Computed values

A Si dangling bond (backed by three Si, a centre of the Pb family) with added H near the interface of HfO2/SiO2 on a Si(110) substrate (0.6 Å into the Si from interface 4, the lower (110) face of Si against SiO2) was studied in DFT-r2SCAN (remark: one site in one model; this method missed its lab check), where its Si–H interatomic distance, q = 0 equals 1.495 angstrom, its silicon–hydrogen harmonic stretching wavenumber, charge state 0 equals 2146 1/cm, its anharmonic ν(Si-H), q = 0 equals 2075 1/cm, its Si-D stretch frequency in the harmonic approximation, charge state 0 equals 1544 1/cm and its anharmonic ν(Si-D), q = 0 equals 1507 1/cm.